Simulation summary

Within LAK on r²SCAN geometries, an In atom (bonded to 6 O at 2.10 to 2.35 Å) in InGaZnO₄ quenched into the amorphous state at 3 K ps⁻¹ (no defects, quench #8) (remark: such values missed their lab check, which had only other elements; a learned potential made the glass) is found to have a ¹¹⁵In C_Q of -224 MHz.